Computed values

When BaHf6Ta2Sb4S24 (P-1) is calculated with r2SCAN, the shear elastic modulus is 17 GPa and the Young's modulus is 41 GPa.
We ran r2SCAN on the Co-Ir compound Co3Ir (#194) and found that its shear elastic modulus is 87 GPa and its Young's modulus is 233 GPa.
When Ti3Sr4GeO12 (#123) is calculated with r2SCAN, the shear elastic modulus is 125 GPa and the Young's modulus is 308 GPa.
When the nickel manganese oxide Ni5MnO6 (#151) is calculated with r2SCAN+U, the shear elastic modulus is 100 GPa and the Young's modulus is 257 GPa.
We ran r2SCAN on the thallium lutetium zirconium oxide TlLuZr2O6 (#148) and found that its shear elastic modulus is 29 GPa and its Young's modulus is 76 GPa.
We ran r2SCAN on Be3BN3 (#186) and found that its shear elastic modulus is 212 GPa and its Young's modulus is 497 GPa.
When Ba2Sb2O7 (Imma) is calculated with r2SCAN, the shear elastic modulus is 76 GPa and the Young's modulus is 193 GPa.
We ran r2SCAN on the Pt-Au compound Pt2Au3 (#166) and found that its shear elastic modulus is 38 GPa and its Young's modulus is 106 GPa.